Computed values

Q: What does r2SCAN molecular dynamics give for the recoil ejection of Si from the surface of dimerized Si(100) (2×1) with a single F chemisorbed on every dimer atom (0 K, 1.18 nm² cell, one trajectory: Si kicked outward along the normal with 13.61 eV, 4 Si-Si bonds to the surface, 2.71 Å below the topmost atom)?
A: The Si kinetic energy perpendicular to the surface at 55.36 fs is 2.97 eV, the Si kinetic energy perpendicular to the surface at 67.39 fs is 2.39 eV, the Si kinetic energy perpendicular to the surface at 78.66 fs is 1.90 eV, the Si kinetic energy perpendicular to the surface at 93.81 fs is 1.56 eV and the Si kinetic energy perpendicular to the surface at 110.54 fs is 1.32 eV.